{"compound": "NbB/β-Ga₂O₃ (001) stack", "method": "r2SCAN with HSE06 band edges", "remark": "this method failed its lab check", "barrier height Φ_Bn [eV]": 0.36, "barrier height Φ_Bp [eV]": 3.82}
{"compound": "Gd/4H-SiC (0001) stack", "method": "r2SCAN with HSE06 band edges", "remark": "this method failed its lab check; 4f levels left out", "barrier height Φ_Bn [eV]": 1.18, "barrier height Φ_Bp [eV]": 1.96}
{"compound": "Zr₂Ag/Si (111) stack", "method": "r2SCAN with HSE06 band edges", "remark": "this method failed its lab check", "barrier height Φ_Bn [eV]": 0.24, "barrier height Φ_Bp [eV]": 0.87}
{"compound": "RuAl (110) on a baryte-structured BaSO₄ (001) substrate", "method": "r2SCAN+rVV10 with HSE06 band edges", "barrier height Φ_Bn [eV]": 3.83}
{"compound": "CaSi/AlSb (110) stack", "method": "r2SCAN with HSE06 band edges", "remark": "this method failed a lab check: a barrier's change between two contacts on one III–V crystal; this method failed a lab check: a barrier's change between two nitrides or other such compounds on Si or Ge", "barrier height Φ_Bn [eV]": 0.71, "barrier height Φ_Bp [eV]": 0.86}
{"compound": "amorphous Mg0.9Nb0.1O1.15 on Si3Ge", "method": "r2SCAN with hybrid band edges", "remark": "a learned potential made the glass; this method failed its lab check", "conduction band discontinuity ΔE_c (positive if higher in Mg₀.₉Nb₀.₁O₁.₁₅) [eV]": 1.575, "valence band discontinuity ΔE_v (positive if higher in Si₃Ge) [eV]": 3.265}
{"compound": "SnO monolayer/Hf (101̄0)", "method": "r2SCAN+rVV10 with HSE06 band edges", "remark": "the sheet didn't stay whole; this method failed a lab check: a barrier's change between two contacts, against spectra", "barrier height Φ_Bn [eV]": 1.911, "barrier height Φ_Bp [eV]": 2.077}
{"compound": "LaPt₂/Si (110) stack", "method": "r2SCAN with HSE06 band edges", "remark": "this method failed its lab check", "barrier height Φ_Bn [eV]": 0.61, "barrier height Φ_Bp [eV]": 0.51}
{"compound": "orthorhombic SrBi₂Ta₂O₉ (110) covered by orthorhombic RuB₂ (110)", "method": "r2SCAN+rVV10 with HSE06 band edges", "remark": "this method failed a lab check: a barrier's change between two metals on one substrate", "barrier height Φ_Bn [eV]": 0.54, "barrier height Φ_Bp [eV]": 3.20}
{"compound": "Eu/BAs (110) stack", "method": "r2SCAN with HSE06 band edges", "remark": "this method failed a lab check: a barrier's change between two contacts on one III–V crystal; this method failed a lab check: a barrier's change between two nitrides or other such compounds on Si or Ge", "barrier height Φ_Bn [eV]": 1.38, "barrier height Φ_Bp [eV]": 0.38}
{"compound": "IrSn/InP (110) stack", "method": "r2SCAN with HSE06 band edges", "remark": "this method failed its lab check", "barrier height Φ_Bn [eV]": 0.49, "barrier height Φ_Bp [eV]": 0.84}
{"compound": "Nb₃Ir/Si (110) stack", "method": "r2SCAN with HSE06 band edges", "remark": "this method failed its lab check", "barrier height Φ_Bn [eV]": 0.41, "barrier height Φ_Bp [eV]": 0.70}